Calculated properties

hexagonal WS2(0001) on top of tetragonal Sr2TiO4(001) by r2SCAN+rVV10 → ideal work of separation 0.429 J/m², shortest nearest-neighbour distance across the interface 3.22 Å, dipole potential step across the interface 0.489 eV